crystal & symmetry & case & method & remark & result \\
\hline
theta-Al2O3 & C2/m & Hf on Al's site next to interstitial H, charge 0, Cs symmetry, local vibrational mode: the 3rd highest of 3 & HSE06 at r2SCAN's lattice & - & harmonic frequency calculated in the 100-atom host supercell with one k-point 1344 cm⁻¹ \\
α-cristobalite SiO2(101) with 4.9 single silanols per nm² & - & band of the antisymmetric deformation of CH3 bonded to Si (6 modes per cell) at the reacting site before the step O-SiMe3* + SiH2Cl2 → O-SiH2Cl* + SiMe3Cl (earlier: SiMe3(NMe2) binds at O-H and loses NMe2 as HNMe2), 1.6 nm² cell & rev-vdW-DF2 & such values missed their lab check in r2SCAN+rVV10 & mean harmonic wavenumber weighted by IR intensity 1414 cm⁻¹ \\
HfO2 & Pca21 & La on Hf's site next to Si on Hf's site, in its lowest form at each charge & HSE06 & not checked against measurements & min eig(Pij), elastic dipole tensor, q = -1, EF − E_VBM = 0 (positive for expansion) 16.7 eV; elastic dipole tensor, middle principal component, q = -1, EF at VBM, positive if the defect expands the lattice 22.6 eV; P_max(q = -1, EF = E_VBM), largest eigenvalue of the elastic dipole tensor (positive = expansion) 27.0 eV \\
substitutional Mg at the Zr site 4.6 Å below the Si-terminated ZrSi₂(021) surface & - & axes labelled so that c < a < b & RPBE on rescaled rev-vdW-DF2 geometries & the same calculation in rev-vdW-DF2 missed its lab check on pure metals & substitution energy of Mg for Zr relative to bulk Mg and bulk Zr 2.98 eV \\
bare Ag(111) & - & surface Ag atom (bonded to 9 Ag, and to N of the adsorbate; level with the adsorbate-free surface's top heavy atom; one of 2 alike) beside the adsorbed product of the step N2H4 → NHNH2* + H* (N2H4 dissociates at a bond to H), coverage 0.87 per nm² & r2SCAN on r2SCAN+rVV10 geometries & the product may have lower forms & Bader atomic charge q(Ag) in the electronic ground state 0.14 e; Bader charge of Ag with the core hole (hole charge included) 0.57 e \\
Sc/V co-substituted Pca2₁ ZrO₂ (Sc on 9.38% of cation sites, V on 9.38% of cation sites) & - & zero stress, single Zr₂₆Sc₃V₃O₆₄ SQS, homogeneous polarization switching via the tetragonal phase & HSE06 on r2SCAN+rVV10 geometries & - & calculated band gap (at the transition state) 3.5 eV \\
wurtzite aluminum nitride & P6₃mc & Ge(Al)–Si(Al), charge +1, spin 1/2, about Cs symmetry, nucleus: N with 1 Si at 1.72 Å, 2 Al at 1.89 Å and 1 Ge at 2.24 Å, 2.24 Å from the atom with the most spin & HSE06 & this charge is never the stable one & principal component of A(¹⁴N) with the smallest absolute value 87.5 MHz; ¹⁴N principal hyperfine coupling constant (middle by magnitude) 87.6 MHz; A(¹⁴N) principal value (largest in magnitude) 118 MHz; core-polarization contribution to the ¹⁴N isotropic hyperfine coupling constant -8.91 MHz \\
indium phosphide & F-43m & substitutional Sn on the In site at the P-core 90° Shockley partial, Burgers vector 1/6⟨112⟩, line along ⟨110⟩, glide plane (111), core structure: glide set, with the double-period reconstruction, one defect per 16.7 Å of line & HSE06 on r2SCAN geometries & the same calculation in r2SCAN missed its lab check in Si; only the best place tried, as it's hardly bound or is repelled; includes the potential of a charged line, which depends on the cell & segregation energy to the dislocation for charge state +1, sign chosen so that positive means attraction -0.01 eV \\
reaction TiCpCl3(g) + 2 SiHCl3(g) + 2 H2(g) → TiSi(s) + SiCl4(g) + CpH(g) + 5 HCl(g) & - & - & rev-vdW-DF2 & this method missed its lab check, putting depositions too far uphill & reaction energy (electronic) 4.78 eV; Gibbs free energy of reaction at 200 °C and 1 bar partial pressure of each gas 3.52 eV; Gibbs free energy of reaction at 300 °C and 1 bar partial pressure of each gas 3.26 eV; Gibbs free energy of reaction at 400 °C and 1 bar partial pressure of each gas 3.00 eV \\
GaAlAs₂ (P-4m2) doped with selenium to 3.4×10²⁰ cm⁻³ (1.56% of the arsenic sites) & - & ordered alloy, periodically repeated neutral dopants, lattice constants fixed at the undoped r2SCAN values, no SOC & TASK on r2SCAN geometries & the same calculation in HSE06 missed its lab check & calculated shift in band-gap energy when the undoped host is given as many electrons, balanced by a uniform positive background charge -0.008 eV \\
Ta₄N₅ & I4/m & diffusion of interstitial F, path involves N kick-out, forming F_N & RPBE on rescaled r2SCAN geometries & not checked against measurements; the barrier for three-dimensional diffusion is at rougher settings; one hop wasn't confirmed by a DFT saddle, so a barrier may be higher & Em (3D diffusion, without ZPE) 3.38 eV; activation energy for three-dimensional migration including r2SCAN zero-point energy 3.37 eV \\
reaction ScI3* + Si* → ScI2* + SiI* on Sc/Si-terminated ScSi(010) (axes c < a < b) & - & - & rev-vdW-DF2 & this method puts whole depositions too far uphill & ΔE of reaction with adsorbates at infinite separation 1.47 eV \\
zinc-blende AlAs & F-43m & interstitial Mn, in the growth that favours it most, with chemical potentials relative to the elements of -0.33 eV for Mn & r2SCAN with HSE06 band edges & a lower state may be missing; the defect may not keep this charge in a larger cell; not checked against measurements & E_f(q = -1, EF = E_VBM) 5.49 eV \\
amorphous InGaZnO4 of low density (5.53 g/cm³) & - & nearest metal to an H on metal at interstitial H (charge -1) & r2SCAN ΔSCF & not checked against measurements; a learned potential made the glass; most sites include a lasting rearrangement of the glass; most sites probably have a lower form & Ga 2p binding energy shift scatter (1σ, 8 sites where the selected atom is Ga) 0.21 eV \\
Si-C scission of SiF₃-CH₂OH by undissociated HF in water, modelling a low-k film before or after plasma exposure & - & microsolvated by 3 extra waters, 1 mol/L etchant, associative route & LC-ωPBE-D3(BJ)/SMD//B3LYP-D4 & this method missed its lab check & ΔGRC relative to isolated reactants (T = 25 °C) 24.8 kJ/mol; free energy of TS1 with respect to the isolated reactants at 25 °C (Si–F formation with 2 H transfers) 33.4 kJ/mol; Gibbs energy of the addition intermediate at 25 °C measured from the isolated reactants -3.9 kJ/mol; Gibbs energy of the second transition state relative to the separated reactants (Si-O forms, Si-C breaks and 3 H transfers, 25 °C) 121.9 kJ/mol; relative Gibbs energy of the post-reaction complex (25 °C, separated reactants as zero) -107.7 kJ/mol \\
Sn-doped SrHfO₃ perovskite (2 Sn replacing Hf per 8 f.u.) & - & one SQS supercell relaxed to zero stress, P21/m symmetry, apc ≤ bpc ≤ cpc, monodomain, fixed-strain response at T = 0 K & LDA & the same calculation in r2SCAN+rVV10 missed its lab check & lowest principal static dielectric constant 21.5; second-largest eigenvalue of the total (electronic + ionic) dielectric tensor 24.3; highest principal value of the static permittivity tensor 25.5 \\
Mg/W co-substituted Pca2₁ Hf₀.₅Zr₀.₅O₂ (Mg on 6.25% of cation sites, W on 6.25% of cation sites) & - & zero stress, single Hf₁₄Zr₁₄Mg₂W₂O₆₄ SQS, homogeneous polarization switching via the tetragonal phase & PBEsol & the same calculation in r2SCAN+rVV10 missed its lab check; the tetragonal structure is distorted; real films switch at far lower fields & ideal coercive field from the steepest point of the switching energy profile, forward 12.0 MV/cm; theoretical intrinsic coercivity from the steepest slope of the polarization-reversal path, backward 11.5 MV/cm \\
H-covered Ge(001)-2×1 & - & reaction GeH3(g) + H* → GeH4(g) (abstraction by a radical) at a surface Ge atom, 2.56 nm² cell & RPBE//r2SCAN+rVV10 & not checked against measurements & adsorption energy before reaction (negative if bound) 0.13 eV; reaction energy from separated reactants to separated products -0.65 eV; reaction energy to the adsorbed product state, referenced to the separated reactants, before desorption -0.47 eV; desorption energy of the gaseous product -0.18 eV \\
rock salt ZnO with Ge on 4.17% of the cation sites and compensating vacancies on 4.17% of the cation sites & - & stress-free, one quasi-random Zn44Ge2O48 cell & HSE06 on r2SCAN+rVV10 geometries & the same calculation in r2SCAN+rVV10 missed its lab check & total energy difference with respect to the wurtzite phase 196.0 meV per formula unit \\
amorphous mixed oxide of indium, gallium and zinc in the atomic proportions 10:1:1 & - & O atom (bonded to 4 In; 2.82 Å from the defect) at an O vacancy holding one H (charge -1; as H on metal; the missing O was bonded to 4 In; nearest metals In at 1.7 Å, In at 1.9 Å, In at 2.6 Å, In at 2.6 Å and In at 4.0 Å) & LAK on r2SCAN geometries & such values missed their lab check; a learned potential made the glass; it may ionize in a larger cell; metals trap two of the electrons, and in HSE06 such forms are almost never as stable as charge +1 & C_Q (e²qQ/h) of ¹⁷O 2.66 MHz \\
indium gallium oxide (amorphous, 1 In per 5 Ga) & - & O atom (bonded to 3 Ga; 2.63 Å from the defect) at an O vacancy with one H 3.2 Å away (charge -1; as H on metal; the missing O was bonded to 3 Ga; the metals nearest to the vacant site are Ga at 1.6 Å, In at 1.8 Å, Ga at 2.1 Å, Ga at 3.1 Å and Ga at 3.4 Å) & HSE06 on r2SCAN geometries & such values missed their lab check; a learned potential made the glass; metals trap two of the electrons, and in HSE06 such forms are almost never as stable as charge +1 & C_Q (e²qQ/h) of ¹⁷O 6.04 MHz \\
gas-phase adduct of PtF₆ with CH₃OH preceding protonolysis to Pt(CH₃O)F₅ and HF & - & triplet state & ωB97X-D3(BJ) & - & Pt–F distance (bond broken in the reaction) 2.04 Å; platinum-fluorine bond order from Mayer analysis for the bond that the reaction breaks 0.41; H–O distance (bond broken in the reaction) 1.26 Å; hydrogen-oxygen bond order from Mayer analysis for the bond that the reaction breaks 0.45; r_Pt–O (bond formed during the reaction) 3.70 Å; Mayer bond order (MBO) of the Pt–O bond created during the reaction 0.00 \\
polar orthorhombic (Pca21) HfO2 with Mg on 6.25% of the cation sites and compensating vacancies on 3.12% of the O sites & - & clamped to the polar phase's (111) plane at 0% biaxial strain, in its own lowest orientation, one quasi-random Hf30Mg2O62 cell & LDA & not checked against measurements & shortest pseudocubic lattice parameter 4.986 Å; length of the middle pseudocubic axis 5.001 Å; longest pseudocubic lattice parameter 5.166 Å \\
4H-silicon carbide & P6₃mc & Be(Si)–Hᵢ, 4H polytype, charge 0, spin 1/2, on the quasi-cubic site of Si, about C1 symmetry, nucleus: C with 4 Si at 1.89 to 1.92 Å, 3.03 Å from the atom with the most spin & PBEsol on HSE06 geometries & - & ¹³C Fermi contact term a 3.95 MHz; anisotropic ¹³C HFC A_aniso (A∥ = A_iso + 2A_aniso) 6.00 MHz; spin density integrated over the atom's Voronoi cell 0.055 electrons \\